DFT results

| Crystal | Space group | Case | Functional | Remark | Result |
|---|---|---|---|---|---|
| diamond cubic silicon | No. 227 | O at an interstitial site complexed with N at a substitutional site (O_i–N_Si), lowest-energy configuration for each charge state | r²SCAN | - | (0/-1) level relative to the valence band maximum 0.72 eV; d(E_T − E_V)/dp, 0/-1 level -17 meV/GPa; pressure derivative of the (0/-1) level depth below the conduction-band minimum 0 meV/GPa |
| free-standing (001) slab of tetragonal (P42/nmc) HfO2 with 6 cation layers | - | planes indexed in a 3.6 × 3.6 × 5.2 Å lattice, strained by -3% along both in-plane axes, bare surfaces | r2SCAN+rVV10 | the same calculation in HSE06 missed its lab check; the k-mesh can miss a band edge | IE from the bulk valence band edge (two-face mean) 8.27 eV |
| Co(cyclo[CCHCHCHCH])(CO)2 adsorbed on Co(0001) | - | - | r2SCAN+rVV10//rev-vdW-DF2 | the same calculation in rev-vdW-DF2 missed its lab check; its magnetic state may differ from rev-vdW-DF2's; some starts fell apart, so it may be short-lived | E_form using solid Co and CH4, H2O and H2 gases as references 9.15 eV |
| a-InGaZnO4 surface, OH coverage 6.9 nm⁻² | - | reaction O-H* + O-Sn(NMe2)3* → (O)2Sn(NMe2)2* + HNMe2 (later ligand exchange; following O-H* + Sn(NMe2)4 → O-Sn(NMe2)3* + HNMe2; the grafted Sn is bonded to two O of the surface), 1.16 nm² surface cell | r2SCAN+rVV10 | not checked against measurements; one patch of a glass that a learned potential made; other bonds change too | ΔE_rxn (separated products) 2.60 eV; ΔE_rxn (adsorbed products, before desorption) 0.78 eV; ΔE_des of the gaseous product 1.82 eV |
| polar orthorhombic (Pca21) HfO2 with Lu on 12.5% of the cation sites and Ta on 12.5% of the cation sites | - | stress-free, one quasi-random Hf24Lu4Ta4O64 cell, uniform polarization reversal with the polar and spacer layers swapping roles | r2SCAN+rVV10 | not checked against measurements | end-point energy difference of the switching path (final minus initial) at fixed dopant arrangement -4.8 meV per formula unit; spontaneous polarization P_s (half the switched charge along c) 53.7 μC/cm2 |
| YCo2B2 | No. 139 | - | r2SCAN + spin-orbit coupling + Boltzmann transport | the same calculation in r2SCAN missed its lab check | phonon-limited electrical resistivity along a at 295 K 14.6 μΩ-cm; phonon-limited electrical resistivity along c at 295 K 9.42 μΩ-cm; directionally averaged electron-phonon resistivity at 295 K 12.3 μΩ-cm |
| CaAuCd | No. 62 | r2SCAN-relaxed structure, b < a < c | LAK | - | mean Fermi velocity v_F 7.01 ×10⁵ m/s |
| gaseous BCl2(dmae) | - | name: dichloro(2-dimethylaminoethoxy)borane | binary-encounter-Bethe (BEB) theory on Hartree-Fock orbitals with an ωB97M-V threshold | not checked against measurements | total electron-impact ionization cross section at 70 eV 20.8 Å²; total electron-impact ionization cross section at 100 eV 20.5 Å²; total electron-impact ionization cross section at 200 eV 16.4 Å²; total electron-impact ionization cross section at 500 eV 9.72 Å²; total electron-impact ionization cross section at 1000 eV 5.90 Å² |
| an O vacancy in amorphous In-Ga-Zn oxide (In:Ga:Zn = 1:4:1) | - | 174-atom sample no. 4 | HSE06 (relaxed in HSE06) + transition-state theory with r2SCAN prefactors | a learned potential made the glass; not checked against measurements | diffusion activation energy of the defect (charge state +2, 100–400 °C) 1.04 eV; log10 of the diffusion prefactor in cm²/s (charge +2, 100 to 400 °C) -0.9 |
| Zn/Ti co-substituted wurtzite GaN with cation-site fractions of 8.33% Zn and 8.33% Ti | - | (0001)-oriented film at 0% biaxial strain, single Ga40Zn4Ti4N48 special quasirandom structure | LDA | not checked against measurements | electromechanical coupling factor kt² 2.2 % |
| amorphous indium gallium oxide with an atomic In:Ga ratio of 1:2 | - | O atom (bonded to 1 In and 2 Ga; 2.48 Å from the defect) at interstitial H (charge -1; as H on metal; nearest metals Ga at 1.8 Å, In at 1.9 Å, In at 2.7 Å, Ga at 2.9 Å and Ga at 3.4 Å) | HSE06 on r2SCAN geometries | such values missed their lab check; a learned potential made the glass; usually not the lowest form at this charge | ¹⁷O quadrupolar coupling constant C_Q 4.17 MHz |
| near-interface regular Si-Si bond in SiO2 on Si(001) | - | Si side of interface 2, 1.6 Å in, 1×O + 3×Si bonding | HSE06 | one site in one model; shallow levels aren't counted | defect charge stable across the Si bandgap 0.00 e |
| Ti at the Ir(111)/Ti-terminated TiN(111) coincidence interface | - | area per solute 1.02 nm², supercell with 16:13 surface cells, rotation angle 13.9°, in-plane strains in TiN of 0.8% and 0.8% | r²SCAN | this method missed its lab check; an idealized interface, with no sites tried inside the TiN; the conductor would break within itself first | Rice-Wang ΔW_sep per solute, solute retained on the cleaved TiN surface (< 0 embrittling) 3.28 eV; change in Griffith work of interfacial separation due to the solute, per unit area, solute on the TiN free surface after cleavage 0.51 J/m2 |
| C2H2(a) → CHC(a) + H(a) on Al3Sc(111)-Al/Sc | - | - | r2SCAN+rVV10//rev-vdW-DF2 | the same calculation in rev-vdW-DF2 missed its lab check | forward activation barrier from the adsorbed reactant 1.52 eV; apparent activation energy relative to the gas-phase reactant -1.00 eV |
| the product complex of the gas-phase silylation Mo((CH3)3CN)2(N(CH3)2)2 + Si2H6 → Mo((CH3)3CN)2(N(CH3)2)(SiH3) + SiH3N(CH3)2 | - | singlet | ωB97M-V//ωB97X-D3(BJ) | not checked against measurements | 298 K enthalpy referenced to the isolated reactants -70.0 kJ mol⁻¹ |
| gaseous Se(vinyl)2⁻ | - | doublet, anion of: divinylselenium | ωB97X-D3(BJ) | the ion is at best metastable | zero-point energy correction 2.190 eV |
| Co interstitial in a-SiO2 | - | charge state 0, averaged over the lowest-energy site in each cell | PBEsol on r2SCAN geometries | not checked against measurements; a learned potential made the glass; this method may prefer other sites | insertion energy relative to bulk Co 3.94 eV; E_sol (ref. free Co atom) -1.88 eV |
| amorphous SiO2 with 4.1 OH per nm² | - | bis(cyclopentadienyl)dimethylhafnium adsorbed on a full inhibitor layer of acetic acid (bound by AcOH + OH* → C2H3O2* + H2O; 3.4 per nm²), 1.45 nm² cell, gas at 10 Pa | transition-state theory on ωB97M-V//r2SCAN+rVV10 | not checked against measurements; one patch of a glass that a learned potential made; the slab has a lower form; with estimated vibrations | lg θ_eq for molecular adsorption at 250 °C, with no reactions considered -6.1 |
| a free-standing (11-20) film of 10 cation layers cut from wurtzite (P63mc) ZnO | - | with 1 × (O replaced by NH) on each face per 29 Å² cell | r2SCAN+rVV10 | not checked against measurements | γ_surf (mean of both faces, relative to the crystal and free NH3 and H2O at 0 K) 1.5 J/m2; energy relative to the bulk wurtzite (P63mc) phase and free NH3 and H2O at 0 K 279.4 meV per cation; reaction energy relative to the bare film per O replaced by NH, with NH3 consumed and H2O released (negative if favorable) 0.343 eV |
| the reaction cyclo[C(CH3)(SiI2)CHCHCHCH]* → (MeCp)* + SiI2* on Si-terminated PtSi(011) (axes b < a < c) | - | - | r2SCAN+rVV10//rev-vdW-DF2 | not checked against measurements | ΔE_rxn (species adsorbed separately) 0.41 eV |
| amorphous In-Ga-Zn-O (In:Ga:Zn = 1:3:6) | - | O atom (bonded to 1 In, 1 Ga and 2 Zn at 1.85 to 2.12 Å), pristine, quenched model 2 | LAK on r2SCAN geometries | such values missed their lab check; a learned potential made the glass | ¹⁷O quadrupolar coupling constant C_Q 2.06 MHz |
| HfO2 in the antipolar Pbca structure with a cation-site Ce doping level of 25% | - | fully relaxed, single Hf24Ce8O64 SQS | HSE06 on r2SCAN+rVV10 geometries | not checked against measurements | energy relative to the polar orthorhombic Pca2_1 phase 2.9 meV per formula unit |
| amorphous indium zinc oxide with an atomic In:Zn ratio of 1:1 | - | O atom (bonded to 1 In and 3 Zn; 3.14 Å from the defect) at interstitial H (charge -1; as H on metal; nearest metals Zn at 1.7 Å, Zn at 1.8 Å, In at 2.8 Å, Zn at 2.9 Å and Zn at 3.1 Å) | r²SCAN | such values missed their lab check; a learned potential made the glass; usually not the lowest form at this charge | ¹⁷O quadrupolar coupling constant C_Q 1.66 MHz; EFG asymmetry parameter η 0.15 |
| hydroxylated α-Al2O3(0001) (15.3 bridging OH/nm²) | - | band of the bend of OH bonded to two Al (the highest in wavenumber of 3 such; 5 modes per cell) at the reacting site before the step O-H* + MoF6 → O-MoF5* + HF, cell area 1.4 nm² | rev-vdW-DF2 | such values missed their lab check in r2SCAN+rVV10 | mean harmonic wavenumber weighted by IR intensity 929 cm^-1 |